DFT results

## K2NiF4-type Ba2ZrS4 (001) on top of tetragonal Zr3GeO8 (001)
r²SCAN+rVV10 results
interfacial work of separation: 0.90 J/m2
shortest film–substrate distance: 2.75 Å
interface dipole potential: -1.41 eV

## Si (001) contacted by TiSi, with Te segregated at the interface
r²SCAN with HSE06 band edges results
remark: this method failed its lab check
n-type SBH: 0.29 eV
p-type SBH: 0.82 eV

## Zr (10-10)–monolayer WS2 interface
r²SCAN+rVV10 with HSE06 band edges results
remark: this method failed a lab check: a barrier's change between two contacts, against spectra
n-type SBH: 0.691 eV
p-type SBH: 1.375 eV

## amorphous Hf0.6Mg0.4O1.37N0.15 on 4H-SiC
dielectric-dependent PBE0 results
remark: a learned potential made the glass
calculated dielectric film band gap (E_g): 5.424 eV

## Ge/AlAs0.25P0.4375Sb0.3125 heterojunction, coherently strained to (110)-oriented Ge
HSE06 + SOC results
remark: this method failed a lab check: barrier for electrons
E_c(second layer) - E_c(first layer): -0.165 eV

## orthorhombic Y3Ge4 (001) on top of cubic GeTe (100)
r²SCAN+rVV10 results
shortest film–substrate distance: 2.60 Å
interface dipole potential: -1.19 eV

## ErSi on Si(001), with segregated Ti
r²SCAN results
interfacial energy: 0.78 J/m2

## t-ZrO2 (101)/orthorhombic Ag2GeS3 (100) heterojunction
r²SCAN+rVV10 with HSE06 band edges results
E_v(film) - E_v(substrate): -1.86 eV
E_c(film) - E_c(substrate): 2.21 eV

## Bi in place of Ge or Si at the interface of NiSi0.5Ge0.5(010) on Si0.5Ge0.5(001), 1.62×10¹⁴ per cm²
r²SCAN results
remark: an idealized interface; this method failed its lab check
n-type Schottky barrier Φ_Bn: 0.38 eV
p-type Schottky barrier height: 0.22 eV

## hexagonal CrSb (10-10) on top of tetragonal KN3 (112)
r²SCAN+rVV10 results
shortest film–substrate distance: 2.09 Å
interface dipole potential: 2.50 eV

## Al3Ag electrode on a-SiO2
r²SCAN with HSE06 band edges results
remark: a learned potential made the glass; doubtful
p-type SBH: 5.323 eV

## α-Ga (100)/tetragonal ZnF2 (100)
r²SCAN+rVV10 with HSE06 band edges results
remark: this method failed a lab check: a barrier's change between two metals on one substrate
n-type SBH: 0.64 eV
p-type SBH: 5.51 eV

## P21/m ZrS3(001) on P-1 CaGe2O5(10-1)
r²SCAN+rVV10 results
interfacial work of separation: 0.35 J/m2
shortest film–substrate distance: 2.86 Å
interface dipole potential: 0.01 eV

## TiAl3 on AlN(000-1)
r²SCAN with HSE06 band edges results
remark: this method failed its lab check
n-type SBH: 1.76 eV
p-type SBH: 3.85 eV

## MoSeS/HfS2 vdW heterojunction
HSE06 with r²SCAN's spin-orbit shift results
calculated E_g(bottom layer): 2.007 eV
calculated E_g(top layer): 1.938 eV

## cubic AlAs (110) on top of pyrochlore-type La2Zr2O7 (110)
r²SCAN+rVV10 results
interfacial work of separation: 1.10 J/m2
shortest film–substrate distance: 1.78 Å
interface dipole potential: 1.78 eV

## AlP1−xSbx (x = 0.875)/In0.875Al0.125As0.9375P0.0625 heterojunction, coherently strained to (001)-oriented InAs
HSE06 + SOC results
E_c(second layer) - E_c(first layer): -1.084 eV
E_v(first layer) - E_v(second layer): 0.190 eV
calculated E_g(first layer): 1.419 eV
calculated E_g(second layer): 0.525 eV

## Cu3Au (111)/SrF2 (111) (fluorite structure)
r²SCAN+rVV10 with HSE06 band edges results
n-type SBH: 3.68 eV

## hexagonal Hf (10-11) on top of monoclinic As2Se3 (010)
r²SCAN+rVV10 results
remark: this method failed a lab check: work of separation
interfacial work of separation: 3.22 J/m2

## hexagonal MoP (10-11) on top of tetragonal CuAlS2 (101)
r²SCAN+rVV10 results
remark: this method failed a lab check: work of separation
interfacial work of separation: 1.47 J/m2

## CuZn (110)/ZnGa2O4 (001) (spinel structure)
r²SCAN+rVV10 with HSE06 band edges results
n-type SBH: 1.12 eV

## InxGa1−xSb (x = 0.625)/InxAl1−xSb (x = 0.8125) heterojunction, coherently strained to (001)-oriented InSb
HSE06 + SOC results
remark: a layer has next to no gap
E_c(second layer) - E_c(first layer): 0.295 eV
E_v(first layer) - E_v(second layer): 0.148 eV
calculated E_g(first layer): -0.135 eV
calculated E_g(second layer): 0.309 eV

## Zn0.3125Mg0.6875S0.625Se0.375/GaAs0.25P0.625Sb0.125 heterojunction, coherently strained to (110)-oriented Ge
HSE06 + SOC results
E_v(first layer) - E_v(second layer): -1.854 eV
calculated E_g(first layer): 3.506 eV
calculated E_g(second layer): 1.558 eV

## H in an interfacial interstitial site of the Ge-on-Si(001) heterostructure, 1.69×10¹⁴/cm²
r²SCAN results
segregation energy relative to bulk silicon: -0.02 eV
segregation energy relative to bulk germanium: -0.25 eV
partitioning energy (bulk Ge minus bulk Si): 0.23 eV

## R-3m Bi(0001) on Fm-3m Na2O(111)
r²SCAN+rVV10 with HSE06 band edges results
remark: this method failed a lab check: a barrier's change between two metals on one substrate
n-type SBH: 2.57 eV
p-type SBH: 1.02 eV

## Ir3Ti electrode on a-Al2O3
r²SCAN results
remark: a learned potential made the glass; this method failed a lab check: effective work function on HfO₂
eWF: 4.655 eV

## B1 HoAs (100) on top of h-YInO3 (10-10)
r²SCAN+rVV10 results
shortest film–substrate distance: 2.10 Å
interface dipole potential: 1.00 eV

## B1 LiH (100)/cubic LuNiSb (100) heterojunction
r²SCAN+rVV10 with HSE06 band edges results
E_v(film) - E_v(substrate): -2.78 eV
E_c(film) - E_c(substrate): 0.84 eV

## Co (0001)/LiTaO3 (10−10) (lithium niobate structure)
r²SCAN+rVV10 results
interlayer distance at the interface: 1.53 Å

## HfNI/SnS vdW heterojunction
r²SCAN+rVV10 with HSE06 band edges results
E_c(top layer) - E_c(bottom layer): -0.962 eV

## LaAlO3/YxBi1−xAlO3 (x = 0.5) heterojunction, coherently strained to (001)-oriented LaAlO3
a dielectric-dependent hybrid + SOC results
remark: this method failed a lab check: barrier for electrons
E_c(second layer) - E_c(first layer): -0.389 eV

## TaSi2 on O-terminated diamond(111)
r²SCAN with HSE06 band edges results
remark: this method failed its lab check
n-type SBH: 2.65 eV
p-type SBH: 2.65 eV